Sn3PtO8 in Immm; MVS; mean electron mass 0.36 m_e
GePb2Si2C4Sn in P1; mBEEF; mean electron mass 0.10 m_e
BaSWO6 in P3; r2SCAN; mean electron mass 1.13 m_e
Zn7S6Te in Imm2; PBEsol+D3(BJ); mean electron mass 0.15 m_e
SrCdO2 in P3_121; PBEsol; mean electron mass 0.36 m_e
MgZn5S2Se4 in Cm; r2SCAN; mean electron mass 0.16 m_e
Tl2Li3I5 in C2/m; r2SCAN; mean electron mass 0.58 m_e
KAgCaSeS in P-1; PBEsol; mean electron mass 0.63 m_e
Mg2Cd3ZnSe6 in P-4m2; r2SCAN; mean electron mass 0.15 m_e
Al3GaN4 in P-4m2; PBEsol; mean electron mass 0.37 m_e
Y3Sc2In2N7 in R-3m; r2SCAN; mean electron mass 0.45 m_e
Sc6YInO12 in R-3; LMBJ; mean electron mass 2.57 m_e